HSE12s predicts that rhombohedral PtPd$_2$CoTe$_6$ (No. 148) (at 2 GPa) (remark: doubtful) has a density of electronic states g(E) within roughly 0.2 eV on either side of the Fermi level of 0.330 states/eV per atom.
HSE12s predicts that tetragonal Mg$_4$NaBa$_3$ (No. 123) (using the Ba$_3$SrMg$_4$ cell parameters) has a density of electronic states g(E) within roughly 0.2 eV on either side of the Fermi level of 0.758 states/eV per atom.
PBEsol+SOC predicts that tetragonal InNi$_6$Sb (No. 123) has a density of electronic states g(E) within roughly 0.2 eV on either side of the Fermi level of 0.711 states/eV per atom.
PBEsol+U predicts that delafossite PdCoO2 (R-3m) (-1% uniaxial strain along [0001]) has a density of electronic states g(E) within roughly 0.2 eV on either side of the Fermi level of 0.117 states/eV per atom, a strain energy E$_s$ of 1.640 meV atom⁻¹ and a σ$_{uniaxial}$ (tensile > 0) of -5.264 GPa.
OFR2 predicts that tetragonal Ag$_8$Au (No. 139) (under biaxial strain of +1.5% in the (001) plane, other dimensions fixed) has a density of electronic states g(E) within roughly 0.2 eV on either side of the Fermi level of 0.275 states/eV per atom.
HSE06 hybrid DFT predicts that YGaPbSi (P4/mmm) (remark: doubtful: the k-mesh, or the interpolation on it, may be too coarse) has a density of electronic states g(E) within roughly 0.2 eV on either side of the Fermi level of 0.401 states/eV per atom.
HSE06 hybrid DFT gives tetragonal CuIrTi$_2$Hf$_2$ (No. 123) a density of electronic states g(E) within roughly 0.2 eV on either side of the Fermi level of 0.353 states/eV per atom.
MS1 predicts that cubic AlCr$_4$Mo (No. 216) (uniaxial ε_[110] = +1.5%, ε$_⊥$ = 0) has a density of electronic states g(E) within roughly 0.2 eV on either side of the Fermi level of 0.525 states/eV per atom, a strain energy E$_s$ of 3.225 meV atom⁻¹ and a σ$_{uniaxial}$ (tensile > 0) of 5.477 GPa.